Simulation summary

r2SCAN+SOC run on SrY4Si3O13 (P6_3, No. 173) finished: r2SCAN gap with the coupling = 5.45 eV
r²SCAN run on Zr3Pd2Cu (P4/mmm, No. 123) finished: mean Bader basin volume (Zr) = 15.0 Å³, mean Bader basin volume (Pd) = 22.5 Å³, mean Bader basin volume (Cu) = 18.7 Å³
r²SCAN run on CaTiIr2Al (I-4m2, No. 119) finished: absorption of a small sphere in water (400 to 700 nm) = 13 μm²/μm³, absorption of a small sphere in water (700 to 1350 nm) = 6.2 μm²/μm³
r²SCAN run on Zr3NiIr2Zn2In (Amm2) finished: calculated band gap with spin-orbit coupling = 0.00 eV
r²SCAN run on NbMoSi4 (P2, No. 3) finished: bulk modulus = 201 GPa
r²SCAN run on NaSbS2 (C2/m, No. 12) finished: electron density of states mass = 0.59 m_e, effective density of conduction states at 300 K = 1.1e+19 per cm³, distance to the next conduction band = 0.71 eV, hole mass = 0.16 m_e, hole density of states mass = 1.2 m_e, effective density of valence states at 300 K = 3.3e+19 per cm³
HSE06 run on Co2AsP (Pmn2_1, No. 31) finished: sizes of the largest moments within atomic spheres (Co) = 1.18 μB
r2SCAN+U run on alpha-PbO2-type MnF2 finished: electron density of states mass = 0.52 m_e, effective density of conduction states at 300 K = 9.4e+18 per cm³, distance to the next conduction band of its spin = 1.83 eV, hole mass = 9.7 m_e, hole density of states mass = 15 m_e, effective density of valence states at 300 K = 1.5e+21 per cm³
r2SCAN+U run on Ba3CrSb2O9 (P-3m1, No. 164) finished: field gradient Vzz (Cr) = -0.68 ×10²¹ V/m², field gradient's asymmetry (Cr) = 0.00, quadrupole coupling size (Cr) = 2.48 MHz, highest NQR line (Cr) = 1.24 MHz, field gradient Vzz (Sb) = -1.32 ×10²¹ V/m², field gradient's asymmetry (Sb) = 0.00
r²SCAN run on Y2Cu4Ga3Ge (P-4m2, No. 115) finished: colour CIELAB (L*) = 78, colour CIELAB (a*) = 2, colour CIELAB (b*) = 7, colour CIELAB (C*) = 8
r2SCAN+rVV10 run on C14H14N2O (P-1) finished: gap slope with pressure = -162 meV/GPa, calculated gap slope with log volume = 1.90 eV, calculated least direct gap slope with log volume = 1.63 eV, hydrostatic bulk modulus = 11.7 GPa
r²SCAN run on TiCuZnIn (Pmmm, No. 47) finished: states at the Fermi level = 0.39 per eV per atom
r²SCAN run on Ni2Zn (C2/m, No. 12) finished: resistivity times mean free path along worst axis = 12.2 ×10⁻¹⁶ Ω m², spin polarisation of current = 58 %
r2SCAN+rVV10 run on RbTbCdTe3 (Cmcm, No. 63) finished: elastic constant (C11) = 56.2 GPa, elastic constant (C12) = 13.9 GPa, elastic constant (C13) = 11.0 GPa, elastic constant (C22) = 27.6 GPa, elastic constant (C23) = 8.9 GPa, elastic constant (C33) = 65.0 GPa
r²SCAN run on Ca6Cu3Ge5 (Cm) finished: mean Bader basin volume (Ca) = 14.6 Å³, mean Bader basin volume (Cu) = 20.3 Å³, mean Bader basin volume (Ge) = 31.9 Å³
r2SCAN+rVV10 run on Sr5SnS6 (C2/m, No. 12) finished: energy above hull = 31 meV/atom, cohesive energy = 4.77 eV/atom, density = 3.86 g/cm³, formation energy with spin-orbit coupling = -2.131 eV/atom